Computed values

methylated a-SiO2 slab modeling SiOCH, bearing 2.8 Si-CH3 groups and 1.4 OH groups per nm², reaction [C8H17O3P]H* + RuO4 → [C8H17O3P]ORuO2(OH)* at a full inhibitor layer of octylphosphonic acid (bound by OctPO3H2 + OH* → PC8H18O3* + H2O; 0.7 per nm²), 1.45 nm² surface unit cell by r2SCAN+rVV10 (remark: one patch of a glass that a learned potential made; the slab may have a lower form) -> reacting H···O separation at the transition state 1.22 angstrom, reacting C···O separation at the transition state 2.60 angstrom, reacting C···H separation at the transition state 1.36 angstrom